Simulation summary

When the point defect Bi$_{\mathrm{Sb}}$ in Sr$_{2}$Rh$_{5}$Sb$_{4}$ (Fmmm, orthorhombic) (1 in 12) is calculated with SevenNet-0 (machine-learned potential), the substitution energy E$_{sub}$ is 0.72 eV.
When the (110) surface of BaAuO$_{2}$ (C2/m, monoclinic) (8.8 Å film) is calculated with DFT (r2SCAN), the workfunction is 5.12 eV.
We ran EV93 on the (110) surface of CsInBr$_{3}$ (Fm-3m, cubic) (16.1 Å film) and found that its electron affinity (EA) is 3.68 eV.
We ran OFR2 on Na substituting for Ti in tetragonal SrTiO3 (I4/mcm) (1 in 8) (remark: doubtful: the moment doesn't fit the electron count, so bands are partly filled on this k-mesh) and found that its net spin magnetization integrated over the cell is 1.627 Bohr magnetons and its max. atomic spin moment m$_{s}$ is 0.200 Bohr magnetons.